Calculated properties

With the study of adsorption in HSE06 (starting from r2SCAN's structures), we obtain for a (1 0 3) slab of AsCu$_4$Ge$_3$La$_2$ (No. 99) a HCOO adsorption energy (HSE06) of -2.43 eV.